Computed values

| Compound | Symmetry | Case | Theory | Remark | Result | measured |
|---|---|---|---|---|---|---|
| Ni2In-type SrH2 | - | - | SCAN | - | formation energy per atom -0.62 eV/atom | SrH2 (Pnma): formation enthalpy = -180.3 kJ/mol (298 K) |
| Li2Ti7Nb6O30 | P3 | - | PET-OMat-S+D3(BJ) (machine-learned potential) | - | V/N 12.0 Å3/atom | - |
| ZrGa2-type TiAl2 | - | - | DFT (PBEsol) | - | formation energy per atom -0.44 eV/atom | - |
| BaGa4O7 | Pmn21 | -0.5% biaxial strain in the (001) plane | hybrid DFT (HSE06) | - | V/N 14.7 Å3/atom | - |
| Pb1 Pt2 Sc1 | Cmcm, orthorhombic | - | WC | - | D(E) averaged from about 0.2 eV below to about 0.2 eV above EF 0.480 states/eV per atom | - |
| Ag2 Ir1 Mn3 | Pm, monoclinic | -2% biaxial strain in the (001) plane | DFT (PBEsol) | - | V/N 14.3 Å3/atom | - |
| Se1 V1 | Cmcm, orthorhombic | - | hybrid DFT (HSE06) | - | computed energy gap 2.25 eV | - |
| Fe1 Ge1 O3 | Cmcm, orthorhombic | - | PBEsol+DMFT | - | largest persistent d-electron local moment in the paramagnet 3.874 μ_B; highest instantaneous on-site magnetic moment of the d electrons 3.891 μ_B | - |
| H16 O4 P2 Si6 | P-1, triclinic | - | rVV10 | - | calculated density 1.415 g/cc; avg. NN distance rNN 1.407 angstrom; lattice constant a 5.498 angstrom; unit-cell parameter b 6.753 angstrom; lattice parameter c 10.49 angstrom; Si-site bond length averaged over the 2 nearest neighbours 1.492 angstrom | - |
| Hf3 Se8 Zr1 | R-3m, rhombohedral | - | rev-vdW-DF2 | - | computed direct band gap 0.190 eV | - |
| Co1 Fe1 Pt1 | P6_3/mmc, hexagonal | at 6 GPa | DFT (LDA) | doubtful | magnetocrystalline anisotropy K per atom (K > 0 for an easy axis) -3.354 meV atom⁻¹; MAE per unit volume (positive for easy-axis anisotropy) -45.39 MJ/m³ | - |
| Mo3 S5 Ta1 Te3 | Pm, monoclinic | - | DFT (LDA) | - | D(E) averaged from about 0.4 eV below to about 0.4 eV above EF 0.366 states/eV per atom | - |
| Ba2 Bi1 O2 Sb1 Te3 | Cm, monoclinic | - | DFT (r2SCAN) | - | Sb-site bond distance averaged over the first neighbor shell 1.972 angstrom | - |
| Ge4 Ni4 Zr3 | Immm, orthorhombic | - | DFT (r2SCAN) | - | lattice constant a 3.916 angstrom; unit-cell parameter b 6.500 angstrom; lattice parameter c 12.94 angstrom; calculated density 8.056 g/cc; avg. NN distance rNN 2.501 angstrom | - |
| C10H11NTe | P-1, triclinic | at 2 GPa | HSE06+D3(BJ) | - | electron effective mass 1.57 mₑ | - |
| Mo3 Sn2 V3 | R-3, rhombohedral | - | HSE12 | - | D(E) averaged from about 0.4 eV below to about 0.4 eV above EF 0.348 states/eV per atom | - |
| indium β-alumina (InAl11O17) | - | +2% biaxial strain in the (10-10) plane, other dimensions held | PET-OMat-S (machine-learned potential) | - | strain energy 9.164 meV atom⁻¹; mean in-plane stress σ∥ (positive = tensile) 6.411 GPa | - |
| Ag1 Cr1 Rh2 | P4/mmm, tetragonal | on the lattice of MgCrRh2 | PET-OMat-S (machine-learned potential) | - | polycrystalline shear modulus in the Voigt-Reuss-Hill approximation 40.87 GPa; VRH Young's modulus 114.4 GPa; elastic constant C11 205.9 GPa; elastic constant C12 199.6 GPa; elastic constant C13 175.8 GPa; elastic constant C33 202.2 GPa | - |
| Br6 Ca1 Pb1 Rb2 | Fm-3m, cubic | on the lattice of Cs2CaPbBr6 | B3LYP | - | computed energy gap 4.98 eV | - |
| Ge1 In1 P1 | P6_3mc, hexagonal | -4.5% biaxial strain in the (11-20) plane, other dimensions held | hybrid DFT (HSE06) | - | computed energy gap 0.00 eV | - |
| Ni1 Pt2 Si3 Zr3 | Imm2, orthorhombic | - | vdW-DF-cx | doubtful: it includes the strain energy of another functional's geometry | formation energy per atom -0.95 eV/atom | - |
| BaFePtP2 | F222 | -4.5% uniaxial strain along [110] | HSE12 | - | net spin moment 0.00 Bohr magnetons per atom | - |
| Fe5Co2Ni | R3m | +1.2% biaxial strain in the (0001) plane | DFT (r2SCAN) | - | net spin moment 2.33 Bohr magnetons per atom | - |
| Ge4 Ni1 Pt1 | P2_12_12, orthorhombic | - | SCAN | doubtful: it includes the strain energy of another functional's geometry | formation energy per atom -0.31 eV/atom | - |